DFT results

DFT-r2SCAN predicts that ZrRh3Au2 [P-3m1] has a shear modulus of 45 GPa and a Young's modulus of 125 GPa. DFT-r2SCAN gives Pt₂Se₃Tl [No. 164] a volume of 24.2 Å³/atom.